## Ga2Al2S2Te3Se (P1)
DFT-PBEsol results
volume per atom: 27.1 Å³/atom

## HgSb2 (I41/amd), (110) surface, 8.2 Å film
DFT (LDA) results
EA: 4.10 eV